Relaxed structures from a DFT study of these cases:
- an O vacancy with added 2 H near the interface of Al2O3 on cation-terminated In0.5Ga0.5As(001)
- an O vacancy near the interface of Al2O3 on cation-terminated In0.5Ga0.5As(001)

They can include metastable forms and reference structures, such as a clean host or a free molecule. Learned potentials proposed many of the starting structures, and made any amorphous part.

A periodic cell (Al58As48Ga28H4In28O97, charge +3, net moment 1 μB), relaxed in r2SCAN:
263
Lattice="11.849 0 0 0 11.7451 0 0.4268 0.5867 31.418" pbc="T T T"
In 6.544 5.629 0.048
In 0.492 0.081 0.13
Ga 9.08 3.112 0.104
O 7.917 10.607 0.164
Ga 2.681 3.296 0.251
In 11.447 6.591 0.315
In 6.15 0.047 0.488
Ga 2.928 9.148 0.895
Ga 8.998 9.269 0.882
As 4.4 4.725 1.505
As 7.663 1.798 1.67
As 10.262 4.683 1.656
As 1.714 1.663 1.845
As 1.57 7.443 1.846
As 7.555 7.459 1.757
As 10.573 10.764 1.917
As 4.443 10.613 2.024
In 0.061 3.205 3.113
In 5.937 3.253 3.068
Ga 9.04 0.359 3.229
Ga 8.902 6.05 3.237
Ga 3.125 6.056 3.184
In 6.019 8.945 3.289
In 0.11 9.089 3.327
Ga 3.034 0.333 3.403
As 1.712 4.611 4.62
As 7.663 10.521 4.614
As 4.492 1.783 4.713
As 10.334 1.827 4.71
As 7.543 4.603 4.678
As 10.32 7.54 4.663
As 4.352 7.567 4.721
As 1.716 10.525 4.789
In 6.064 0.223 6.109
In 11.911 0.287 6.131
Ga 3.062 3.197 6.129
In 0.122 6.099 6.091
In 5.995 6.107 6.132
Ga 8.986 9.047 6.097
Ga 8.945 3.212 6.163
Ga 3.053 9.056 6.21
As 1.699 1.729 7.591
As 7.621 1.705 7.619
As 4.407 4.651 7.612
As 10.351 4.664 7.599
As 1.674 7.569 7.622
As 7.607 7.595 7.569
As 4.448 10.534 7.615
As 10.334 10.514 7.575
Ga 8.988 0.222 9.035
Ga 3.058 0.261 9.031
In 6.013 3.185 9.049
Ga 3.051 6.108 9.047
Ga 8.981 6.144 9.013
In 11.914 9.051 9.044
In 11.937 3.171 9.05
In 6.019 9.034 9.052
As 4.42 1.719 10.522
As 10.363 1.66 10.519
As 1.686 4.659 10.516
As 7.628 4.678 10.499
As 4.429 7.549 10.527
As 10.313 7.588 10.53
As 1.672 10.537 10.49
As 7.624 10.5 10.509
In 6.04 0.24 11.93
Ga 3.052 3.198 11.94
Ga 8.993 3.173 11.884
In 11.915 6.104 11.949
Ga 3.03 9.044 11.875
In 6.048 6.116 12.007
Ga 8.959 9.053 11.978
In 11.949 11.956 12.025
As 4.393 10.494 13.336
As 1.717 1.746 13.431
As 7.664 1.714 13.377
As 10.37 4.556 13.395
As 1.634 7.649 13.384
As 4.444 4.62 13.458
As 7.639 7.607 13.547
As 10.294 10.476 13.513
Ga 3.008 6.17 14.73
Ga 9.065 6.011 14.847
Ga 3.072 11.954 14.771
Ga 8.977 0.312 14.916
In 5.995 3.007 14.871
In 11.916 3.114 14.931
In 5.975 9.188 14.903
In 11.853 8.93 14.987
Ga 8.89 9.044 16.052
As 1.774 4.656 16.23
As 1.528 10.723 16.23
As 7.697 4.498 16.278
As 4.297 7.688 16.285
As 4.518 1.424 16.388
As 10.451 1.584 16.488
As 10.405 7.249 16.548
As 7.38 10.865 16.473
In 5.594 5.657 17.071
Ga 3.119 3.05 17.455
Ga 2.69 9.085 17.531
Ga 9.032 3.039 17.807
In 0.523 6 18.048
In 0.53 0.583 18.132
O 4.667 4.02 18.193
O 1.442 7.878 18.242
H 8.202 10.528 18.537
In 5.991 0.66 18.581
O 1.728 2.334 18.616
O 7.96 1.852 18.789
H 9.799 4.002 18.78
O 2.554 10.057 19.155
O 8.404 10.512 19.496
H 7.146 5.788 19.601
O 4.028 0.895 19.688
Al 4.818 4.827 19.733
O 3.574 5.973 19.686
Al 1.092 8.719 19.737
O 0.816 4.821 19.819
O 6.246 6.063 19.826
O 11.329 9.472 19.895
O 5.497 10.444 19.868
O 11.56 11.95 20.029
Al 1.278 3.143 20.111
Al 10.141 10.816 20.224
Al 3.766 10.903 20.158
Al 8.195 1.717 20.526
O 11.882 7.251 20.591
Al 7.014 10.089 20.681
O 6.448 1.39 20.808
Al 4.429 2.097 20.929
O 11.577 2.675 20.859
O 5.396 3.689 20.942
O 2.325 8.33 20.987
Al 3.157 6.836 21.068
O 9.44 0.626 21.199
O 2.831 3.154 21.151
Al 0.438 5.73 21.272
O 7.173 8.408 21.333
O 8.591 3.29 21.383
Al 6.237 6.914 21.519
Al 10.933 8.518 21.46
O 9.534 9.762 21.579
Al 11.462 1.008 21.731
O 3.077 10.675 21.83
Al 10.36 3.431 21.956
Al 6.899 3.786 21.999
O 2.088 5.763 22.077
O 4.586 6.991 22.073
O 7.245 11.114 22.106
O 10.945 5.072 22.238
O 1.313 1.068 22.413
O 4.388 1.06 22.368
O 6.938 5.529 22.397
O 9.858 7.487 22.498
Al 2.159 9.265 22.489
Al 6.13 0.725 22.572
Al 2.817 4.186 22.628
O 0.351 9.137 22.59
Al 8.481 8.626 22.662
Al 9.06 11.341 22.858
O 10.936 11.493 23.02
Al 2.835 12.056 22.988
O 6.642 2.505 23.146
O 10.967 2.344 23.223
O 4.2 4.728 23.554
Al 10.242 6.146 23.576
O 1.454 3.805 23.688
O 2.896 8.155 23.684
Al 3.796 6.594 23.837
O 8.832 1.077 23.894
Al 1.052 2.078 23.892
O 7.572 7.699 23.908
O 8.737 9.907 23.899
Al 11.848 10.304 23.905
Al 7.231 6.011 24.135
O 1.858 10.439 24.113
O 8.929 5.193 24.247
O 2.756 1.381 24.429
O 6.232 12.129 24.386
O 11.748 6.436 24.48
Al 7.344 1.726 24.556
Al 1.114 5.174 24.838
O 5.29 6.751 24.765
Al 10.262 1.652 24.922
O 12.043 1.4 25.246
Al 4.987 4.664 25.239
O 6.761 4.688 25.19
O 2.674 5.876 25.207
Al 8.188 8.907 25.241
Al 2.446 9.05 25.153
O 11.077 9.583 25.301
O 6.375 9.515 25.436
O 9.497 7.542 25.577
Al 8.538 4.116 25.721
O 10.254 3.359 25.78
Al 11.433 7.819 25.786
Al 3.691 1.473 25.947
Al 6.086 11.197 25.893
O 7.865 2.479 25.994
O 4.596 3.044 25.952
Al 5.422 8.133 25.951
O 1.293 8.323 26.236
O 3.766 8.74 26.249
O 9.724 12.221 26.276
O 1.029 4.311 26.37
O 4.559 11.781 26.509
O 8.612 9.669 26.8
Al 10.286 10.509 26.772
Al 0.73 1.038 26.873
O 4.523 5.355 26.917
Al 11.396 3.652 27.144
Al 2.636 5.07 27.088
Al 9.4 6.633 27.102
O 11.167 6.566 27.088
O 6.612 7.42 27.087
O 12.096 11.169 27.114
O 2.38 1.485 27.162
O 8.703 5.038 27.246
O 6.941 12.039 27.227
Al 8.452 1.264 27.394
Al 2.631 8.083 27.642
Al 4.866 3.654 27.75
O 11.522 2.044 27.886
O 1.932 6.44 27.99
Al 7.647 8.797 28.127
O 3.122 3.788 28.246
Al 5.611 6.319 28.164
O 10.851 9.412 28.237
O 4.92 2.065 28.433
O 4.192 7.535 28.434
Al 5.443 12.09 28.401
O 8.687 2.663 28.502
O 6.25 4.611 28.489
Al 12.127 6.185 28.497
O 8.888 7.433 28.52
O 6.067 9.669 28.452
Al 7.987 4.221 28.743
O 11.74 4.477 28.726
O 1.998 9.506 28.709
Al 0.394 10.372 28.658
Al 3.089 1.933 28.804
O 9.27 12.042 28.832
O 3.737 11.887 29.167
Al 10.642 1.318 29.288
Al 5.208 8.546 29.471
Al 10.021 8.451 29.512
O 8.464 9.486 29.578
O 11.463 7.176 29.715
O 6.229 7.113 29.752
Al 3.05 10.46 29.8
Al 8.115 11.153 29.831
O 11.79 11.713 29.767
O 1.7 2.099 29.926
O 6.547 12.002 29.854
Al 0.63 3.51 30.066
O 8.325 4.743 30.443
O 10.881 2.638 30.574
O 4.198 9.362 30.614
H 4.113 3.196 30.681
O 1.506 4.634 31.074
O 10.491 8.804 31.218
O 2.157 10.754 31.277

A periodic cell (Al58As48Ga28H4In28O97, charge +2), relaxed in r2SCAN:
263
Lattice="11.849 0 0 0 11.7451 0 0.4268 0.5867 31.418" pbc="T T T"
In 6.537 5.625 0.029
In 0.498 0.063 0.117
Ga 9.082 3.102 0.095
O 7.907 10.571 0.142
Ga 2.68 3.301 0.251
In 11.432 6.584 0.301
In 6.151 0.031 0.465
Ga 2.939 9.131 0.886
Ga 8.998 9.252 0.877
As 4.395 4.736 1.51
As 7.653 1.792 1.661
As 10.256 4.681 1.658
As 1.706 1.663 1.837
As 1.558 7.444 1.846
As 7.546 7.456 1.757
As 10.566 10.761 1.908
As 4.44 10.614 2.016
In 0.061 3.209 3.123
In 5.935 3.263 3.075
Ga 9.036 0.361 3.234
Ga 3.12 6.067 3.2
Ga 8.897 6.058 3.247
In 6.018 8.954 3.297
In 0.106 9.099 3.336
Ga 3.029 0.341 3.403
As 1.702 4.625 4.637
As 7.653 10.537 4.629
As 4.478 1.8 4.72
As 10.323 1.838 4.718
As 7.53 4.625 4.693
As 4.348 7.587 4.737
As 10.307 7.563 4.677
As 1.703 10.548 4.799
In 6.054 0.249 6.128
In 0.114 6.126 6.111
Ga 8.976 9.074 6.13
In 11.904 0.313 6.163
Ga 3.053 3.216 6.157
Ga 8.936 3.234 6.179
In 5.995 6.139 6.171
Ga 3.044 9.083 6.228
As 7.604 1.738 7.637
As 1.682 1.762 7.632
As 4.394 4.68 7.637
As 10.338 4.696 7.612
As 1.659 7.608 7.639
As 7.601 7.635 7.62
As 4.431 10.571 7.634
As 10.315 10.556 7.61
Ga 3.044 0.288 9.08
Ga 8.969 0.277 9.084
In 6.004 3.218 9.087
In 11.919 3.222 9.091
Ga 3.037 6.15 9.074
Ga 8.99 6.174 9.064
In 6.006 9.098 9.099
In 11.9 9.091 9.079
As 7.624 4.706 10.533
As 4.409 7.595 10.544
As 1.647 10.57 10.538
As 10.333 1.739 10.568
As 4.402 1.763 10.561
As 1.656 4.726 10.55
As 10.33 7.62 10.582
As 7.598 10.575 10.565
Ga 2.998 9.057 11.935
In 6.04 0.341 12.023
Ga 8.986 3.25 11.994
Ga 3.028 3.262 11.964
In 6.056 6.178 12.015
Ga 8.94 9.09 12.004
In 11.919 0.277 12.052
In 11.95 6.18 12.067
As 4.362 10.54 13.335
As 4.433 4.698 13.446
As 7.622 1.842 13.51
As 1.654 1.852 13.456
As 10.326 4.709 13.516
As 7.617 7.642 13.543
As 10.29 10.522 13.492
As 1.685 7.679 13.554
Ga 3.024 0.277 14.726
Ga 8.95 0.295 14.899
Ga 3.114 6.165 14.898
In 5.914 9.142 14.853
In 11.89 3.25 15.008
In 5.964 3.259 14.986
Ga 9.033 6.192 15.019
In 11.765 8.991 15.027
As 1.517 10.758 16.203
As 4.503 1.479 16.27
As 7.39 10.723 16.345
As 10.362 1.655 16.443
As 1.86 4.634 16.378
As 7.6 4.701 16.482
As 4.466 7.652 16.471
As 10.47 7.391 16.667
Ga 8.905 9.107 17.306
Ga 2.825 9.179 17.431
Ga 3.078 2.843 17.608
Ga 8.889 3.02 17.807
In 6.52 6.677 17.818
In 0.334 0.531 18.033
In 6.021 0.471 18.228
O 1.475 8.093 18.231
H 7.688 8.099 18.225
H 9.152 11.356 18.195
In 1.246 6.039 18.425
O 9.597 10.554 18.514
O 1.647 2.089 18.631
O 7.878 1.607 18.731
O 4.303 3.375 18.92
H 9.621 3.729 18.985
O 2.72 10.14 19.14
O 4.287 0.781 19.572
O 3.221 5.978 19.574
Al 4.595 4.879 19.749
Al 1.333 9.061 19.68
O 0.765 4.546 19.829
O 5.96 6.039 19.757
O 5.672 10.345 19.844
O 11.666 11.812 20.037
Al 1.208 2.894 20.125
O 11.458 9.334 20.169
Al 10.235 10.696 20.206
Al 3.972 10.89 20.174
Al 8.169 1.754 20.479
O 12.058 6.907 20.549
Al 4.422 2.279 20.581
O 6.451 1.952 20.941
O 11.488 2.535 20.881
Al 6.998 9.997 20.927
O 2.322 8.385 20.998
O 9.385 0.564 21.074
Al 2.99 6.796 21.087
O 8.868 9.774 21.072
O 2.677 2.972 21.156
O 5.037 3.954 21.222
Al 0.457 5.402 21.314
O 8.606 3.24 21.421
Al 6.102 6.718 21.414
Al 11.285 8.148 21.467
O 6.935 8.282 21.459
Al 11.446 0.888 21.69
O 3.202 10.668 21.843
Al 6.755 3.675 21.913
Al 10.305 3.316 22.004
O 4.456 6.809 22.023
O 2.09 5.61 22.098
O 7.089 11.367 22.053
O 4.344 1.222 22.164
O 10.921 4.947 22.304
O 1.264 0.937 22.427
O 6.918 5.451 22.362
O 9.923 7.473 22.381
Al 8.447 8.479 22.508
Al 2.238 9.275 22.55
Al 6.029 0.988 22.577
Al 2.936 4.033 22.584
O 0.429 8.93 22.693
Al 8.919 11.375 22.737
O 10.842 11.24 22.764
Al 2.912 12.153 22.842
O 10.952 2.203 23.242
O 6.601 2.618 23.314
Al 10.221 6.118 23.577
O 1.497 3.708 23.663
O 4.174 4.647 23.679
O 2.967 8.116 23.684
O 8.707 9.84 23.658
Al 3.804 6.507 23.841
Al 11.827 10.218 23.842
O 8.805 1.012 23.9
Al 1.042 1.999 23.874
O 7.695 7.609 23.892
Al 7.196 5.953 24.08
O 1.826 10.355 24.109
O 8.925 5.15 24.235
O 2.802 1.32 24.377
O 11.76 6.386 24.439
O 6.132 12.176 24.386
Al 7.331 1.697 24.6
O 5.342 6.761 24.677
Al 1.133 5.107 24.777
Al 10.25 1.616 24.941
Al 8.248 8.883 25.116
Al 2.455 8.995 25.145
O 12.042 1.295 25.223
Al 5.041 4.521 25.248
O 6.788 4.689 25.244
O 2.634 5.888 25.216
O 6.407 9.502 25.347
O 11.05 9.567 25.264
O 9.568 7.504 25.517
Al 8.548 4.099 25.704
Al 11.462 7.775 25.748
O 10.274 3.322 25.76
Al 3.707 1.394 25.919
Al 5.447 8.117 25.865
Al 6.079 11.167 25.858
O 7.906 2.452 26.013
O 4.654 2.934 25.981
O 1.293 8.301 26.234
O 3.785 8.694 26.238
O 1.035 4.263 26.331
O 9.726 12.187 26.281
O 4.558 11.712 26.535
O 8.622 9.629 26.705
Al 10.298 10.472 26.748
Al 0.733 0.988 26.86
O 4.531 5.298 26.87
Al 2.634 5.045 27.041
O 2.386 1.439 27.126
Al 11.413 3.622 27.123
O 11.19 6.533 27.065
Al 9.427 6.604 27.053
O 6.595 7.411 27.05
O 12.099 11.122 27.112
O 8.741 5.006 27.238
O 6.945 12.012 27.192
Al 8.453 1.238 27.401
Al 2.64 8.041 27.63
Al 4.869 3.606 27.76
O 11.529 2.009 27.866
O 1.938 6.401 27.98
Al 7.636 8.775 28.048
Al 5.611 6.293 28.12
O 3.118 3.751 28.21
O 10.837 9.388 28.224
O 4.188 7.488 28.434
O 6.05 9.655 28.401
Al 5.429 12.033 28.376
O 4.92 2.023 28.465
O 8.696 2.636 28.519
O 6.257 4.586 28.469
Al 12.133 6.156 28.484
O 8.886 7.418 28.451
Al 7.999 4.204 28.729
O 11.754 4.445 28.704
O 1.988 9.459 28.709
Al 12.236 10.335 28.657
Al 3.085 1.892 28.777
O 9.266 12.016 28.831
O 3.716 11.845 29.147
Al 10.639 1.299 29.277
Al 5.214 8.522 29.438
Al 9.997 8.421 29.479
O 8.439 9.456 29.518
O 6.247 7.095 29.716
O 11.443 7.141 29.698
Al 3.042 10.419 29.79
Al 8.106 11.116 29.812
O 11.788 11.688 29.759
O 6.536 11.956 29.834
O 1.706 2.075 29.911
Al 0.638 3.488 30.051
O 8.331 4.736 30.43
O 10.888 2.621 30.564
O 4.209 9.335 30.598
H 4.12 3.222 30.678
O 1.502 4.62 31.06
O 10.466 8.787 31.187
O 2.157 10.727 31.269

A periodic cell (Al58As48Ga28H4In28O97, charge +4), relaxed in r2SCAN:
263
Lattice="11.849 0 0 0 11.7451 0 0.4268 0.5867 31.418" pbc="T T T"
In 6.54 5.633 0.041
In 0.491 0.079 0.129
Ga 9.075 3.114 0.102
Ga 2.68 3.29 0.244
O 7.922 10.609 0.167
In 11.443 6.596 0.311
In 6.151 0.045 0.493
Ga 2.928 9.141 0.891
Ga 9.002 9.27 0.883
As 4.407 4.714 1.496
As 7.671 1.792 1.67
As 10.27 4.679 1.65
As 1.726 1.653 1.841
As 1.576 7.432 1.84
As 7.565 7.452 1.752
As 10.583 10.758 1.917
As 4.45 10.599 2.022
In 0.072 3.198 3.1
In 5.945 3.246 3.059
Ga 9.051 0.353 3.224
Ga 3.135 6.044 3.172
Ga 8.912 6.039 3.229
In 6.03 8.933 3.282
In 0.122 9.08 3.32
Ga 3.046 0.322 3.397
As 1.728 4.595 4.612
As 7.683 10.503 4.607
As 4.509 1.77 4.707
As 10.352 1.815 4.703
As 7.558 4.588 4.672
As 10.335 7.527 4.655
As 4.368 7.55 4.714
As 1.732 10.511 4.783
In 6.086 0.206 6.091
In 11.93 0.275 6.118
Ga 3.079 3.182 6.117
Ga 8.963 3.196 6.149
In 0.141 6.086 6.074
In 6.011 6.091 6.121
Ga 9.006 9.03 6.087
Ga 3.073 9.04 6.196
As 1.723 1.709 7.585
As 7.648 1.681 7.607
As 4.428 4.629 7.607
As 10.376 4.643 7.584
As 1.701 7.547 7.612
As 7.63 7.57 7.562
As 4.473 10.516 7.602
As 10.362 10.496 7.568
Ga 3.091 0.243 9.014
Ga 9.018 0.203 9.02
In 6.033 3.151 9.027
In 11.963 3.157 9.031
Ga 3.074 6.087 9.034
Ga 9.005 6.112 8.993
In 6.042 9.012 9.029
In 11.95 9.034 9.026
As 10.403 1.64 10.511
As 4.447 1.695 10.523
As 1.715 4.633 10.513
As 7.658 4.629 10.481
As 4.459 7.523 10.517
As 10.351 7.553 10.502
As 1.722 10.511 10.479
As 7.646 10.48 10.489
Ga 9.02 3.133 11.876
Ga 3.083 3.178 11.934
In 11.944 6.08 11.934
Ga 3.079 9.024 11.871
Ga 8.994 9.02 11.918
In 6.069 11.957 11.92
In 6.071 6.062 11.966
In 0.169 11.95 11.993
As 7.705 1.659 13.389
As 10.394 4.532 13.389
As 1.671 7.622 13.375
As 10.352 10.448 13.423
As 4.455 10.454 13.359
As 1.771 1.727 13.453
As 4.479 4.59 13.464
As 7.669 7.557 13.467
Ga 3.058 6.164 14.727
Ga 9.031 5.985 14.783
Ga 3.124 11.911 14.781
In 6.052 2.989 14.865
In 11.904 3.055 14.921
In 11.897 8.973 14.913
In 6.052 9.072 14.859
Ga 9.074 11.969 14.854
As 1.806 4.605 16.186
As 1.546 10.731 16.233
As 7.724 4.489 16.288
As 4.325 7.678 16.306
As 4.592 1.393 16.412
As 10.521 7.17 16.444
As 7.512 10.718 16.407
As 10.456 1.523 16.488
Ga 9.012 8.933 16.577
In 5.605 5.625 17.074
Ga 3.145 3.012 17.489
Ga 2.721 9.119 17.538
Ga 9.034 2.984 17.795
In 0.779 5.985 18.075
In 0.542 0.575 18.158
O 4.655 4.021 18.223
O 1.445 7.924 18.241
O 1.717 2.352 18.631
H 8.151 10.716 18.562
In 5.939 0.749 18.678
O 7.936 1.813 18.786
H 9.805 3.914 18.791
O 2.546 10.1 19.154
O 8.388 10.548 19.495
H 7.089 5.792 19.625
O 3.975 0.95 19.722
O 3.49 5.976 19.676
Al 1.069 8.75 19.743
O 0.774 4.832 19.833
Al 4.768 4.857 19.754
O 6.193 6.09 19.834
O 5.493 10.529 19.846
O 11.3 9.495 19.872
Al 1.243 3.151 20.13
O 11.56 11.971 20.051
Al 3.741 10.947 20.174
Al 10.131 10.852 20.238
Al 8.183 1.739 20.538
O 11.873 7.279 20.581
Al 6.999 10.125 20.684
O 6.429 1.425 20.808
O 11.545 2.699 20.871
Al 4.356 2.147 20.976
O 5.35 3.716 20.962
O 2.313 8.36 20.977
Al 3.117 6.851 21.076
O 9.428 0.651 21.204
O 2.786 3.187 21.175
Al 0.393 5.757 21.287
O 7.139 8.44 21.324
O 8.563 3.313 21.384
Al 6.212 6.94 21.536
Al 10.91 8.54 21.454
O 9.507 9.778 21.563
Al 11.441 1.038 21.758
O 3.067 10.696 21.837
Al 10.331 3.457 21.977
Al 6.868 3.807 22.011
O 2.045 5.787 22.081
O 4.554 6.993 22.063
O 7.223 11.148 22.105
O 10.907 5.1 22.25
O 1.295 1.09 22.427
O 4.36 1.08 22.386
O 6.912 5.549 22.397
O 9.842 7.51 22.491
Al 2.143 9.285 22.49
Al 6.103 0.752 22.587
O 0.334 9.167 22.572
Al 2.774 4.22 22.652
Al 8.462 8.645 22.655
Al 9.037 11.366 22.871
O 10.911 11.506 23.021
Al 2.807 12.062 23.015
O 6.618 2.519 23.15
O 10.943 2.357 23.229
O 4.174 4.743 23.561
Al 10.205 6.185 23.605
O 1.419 3.826 23.704
O 2.879 8.174 23.68
O 8.809 1.099 23.899
Al 1.04 2.097 23.913
Al 3.777 6.612 23.857
O 7.557 7.713 23.891
O 8.716 9.922 23.891
Al 11.829 10.32 23.904
Al 7.193 6.03 24.145
O 1.844 10.459 24.107
O 8.898 5.206 24.247
O 2.735 1.396 24.445
O 6.212 12.143 24.391
O 11.732 6.46 24.48
Al 7.32 1.742 24.569
O 5.286 6.774 24.757
Al 10.241 1.668 24.935
Al 1.088 5.198 24.856
Al 4.967 4.651 25.242
O 6.736 4.689 25.183
O 2.652 5.899 25.207
Al 8.172 8.918 25.235
Al 2.434 9.068 25.155
O 12.023 1.409 25.253
O 11.061 9.594 25.296
O 6.365 9.525 25.431
O 9.485 7.54 25.555
Al 8.521 4.128 25.722
O 10.24 3.375 25.782
Al 11.424 7.837 25.79
Al 6.071 11.203 25.897
Al 3.676 1.472 25.963
O 7.85 2.492 26.003
O 4.585 3.038 25.954
Al 5.411 8.148 25.958
O 1.282 8.34 26.235
O 3.754 8.752 26.244
O 9.705 12.229 26.276
O 1.016 4.323 26.381
O 4.539 11.775 26.508
O 8.604 9.67 26.794
Al 10.272 10.52 26.776
Al 0.715 1.045 26.881
O 4.509 5.355 26.908
Al 2.624 5.075 27.101
Al 9.387 6.641 27.094
O 11.155 6.577 27.083
O 6.609 7.421 27.076
O 12.081 11.175 27.112
O 2.366 1.488 27.173
Al 11.38 3.659 27.152
O 8.687 5.048 27.245
O 6.926 12.048 27.226
Al 8.438 1.27 27.401
Al 2.622 8.091 27.641
Al 4.857 3.654 27.754
O 11.506 2.05 27.888
O 1.919 6.45 27.991
Al 7.64 8.801 28.125
Al 5.607 6.321 28.156
O 10.841 9.415 28.232
O 3.115 3.792 28.252
O 4.91 2.064 28.431
O 4.188 7.538 28.418
O 6.056 9.671 28.439
Al 5.436 12.089 28.411
O 8.681 2.669 28.506
O 6.241 4.614 28.484
Al 12.113 6.191 28.495
O 8.88 7.44 28.512
Al 7.978 4.226 28.745
O 11.728 4.485 28.731
O 1.989 9.512 28.706
Al 12.233 10.375 28.656
Al 3.081 1.934 28.814
O 9.262 12.044 28.83
O 3.73 11.889 29.175
Al 10.633 1.322 29.293
Al 5.201 8.547 29.463
Al 10.013 8.455 29.51
O 8.454 9.488 29.577
O 6.224 7.116 29.743
O 11.451 7.18 29.713
Al 3.041 10.461 29.801
Al 8.113 11.155 29.836
O 11.783 11.715 29.766
O 1.689 2.101 29.93
O 6.544 12 29.858
Al 0.621 3.514 30.07
O 8.318 4.747 30.443
O 10.874 2.641 30.576
O 4.191 9.36 30.607
H 4.109 3.188 30.672
O 1.505 4.632 31.078
O 10.491 8.812 31.213
O 2.152 10.749 31.28
